Calculated properties

- amorphous InGaZnO4, O atom (neighbours Ga at 2.03 Å (which has 5 O), In at 2.04 Å (4 O), In at 2.22 Å (6 O); 2.34 Å from the defect) at an O vacancy (charge +2; the missing O was bonded to 2 In and 1 Ga; nearest metals In at 2.3 Å, In at 2.5 Å, Ga at 3.0 Å, In at 3.2 Å and Ga at 3.4 Å): r2SCAN (remark: not checked against measurements; a learned potential made the glass; without the cell's charged background, about 0.2 eV higher per unit of positive charge; with the core hole its sign may differ) O 1s XPS binding energy shift (initial-state approximation) referenced to the mean of all O sites in the defect-free film 0.51 eV, initial-state chemical shift of the O 1s XPS binding energy from the same atom's defect-free value 0.80 eV